[r2SCAN] amorphous InGaZnO4, O atom (bonded to 1 In and 3 Zn; 2.97 Å from the defect) at an O vacancy (charge +2; the missing O was bonded to 1 In, 1 Ga and 1 Zn; nearest metals Ga at 2.1 Å, Zn at 2.1 Å, In at 2.5 Å, Ga at 3.0 Å and Zn at 3.4 Å) (remark: not checked against measurements; a learned potential made the glass; without the cell's charged background, about 0.2 eV higher per unit of positive charge; with the core hole its sign may differ): initial-state O 1s binding-energy shift (relative to its element's mean in the defect-free film) = 0.36 eV, initial-state O 1s binding-energy shift (relative to the same atom without the defect) = 0.32 eV